{"formula": "clean Si(100)-p(2×2) asymmetric-dimer surface after addition of 10.2 Cl/nm²", "case": "one impact of a neutral 25 eV Kr atom, incident along the normal, aimed at a point 0.1 Å from the highest Si atom, on a line that passes 1.85 Å from Cl 1.0 Å above the top and 0.10 Å from Si at the top, slab at 0 K", "xc": "r²SCAN molecular dynamics", "remark": "not checked against measurements; a longer run might end differently; one trajectory, not a mean", "number of ruptured slab bonds left unhealed between the remaining atoms after relaxation": 3, "number of bonds formed anew between the slab's remaining atoms, relaxed structure": 4}
{"formula": "α-Al₂O₃", "sg": "R-3c, No. 167", "case": "Ge-C pair (Ge_Al–C_Al), charge -1, spin 1/2, about C3 symmetry, nucleus: O with 4 Al at 1.84 to 1.98 Å, 4.13 Å from the atom with the most spin, mean of 3 alike", "xc": "PBEsol on HSE06 geometries", "remark": "this charge is never the stable one", "isotropic hyperfine parameter a for ¹⁷O [MHz]": -5.22, "axial component of the ¹⁷O hyperfine tensor, (A∥ − A_iso)/2 [MHz]": -0.76, "¹⁷O CQ [MHz]": 2.17, "spin-up minus spin-down electron count in the atom's Voronoi cell [electrons]": 0.005}
{"formula": "cubic Ru1 Ti1", "sg": "Pm-3m, No. 221", "case": "vacancy-assisted Ca migration, starting from Ca on Ru's site and a vacancy of Ru, whose lowest pair has Ca moved to Ti's site", "xc": "PBEsol on r²SCAN geometries", "remark": "the same calculation in r2SCAN missed its lab check; a structure wasn't relaxed in its final electronic state; may not be converged with the cell's size; an upper bound", "activation energy of diffusion at a fixed vacancy concentration [eV]": 3.82}
{"formula": "bare W(110) surface", "case": "band of the symmetric W-O stretch of O bonded to Mo and two W (mixed with the Mo-O stretch of O bonded to Mo and two W; one mode per cell) at the reacting site after the step MoO2Cl2 → MoO2Cl* + Cl*, 1.1 nm² cell", "xc": "rev-vdW-DF2", "remark": "the product may have lower forms", "average length of the stretching bonds [Å]": 2.085}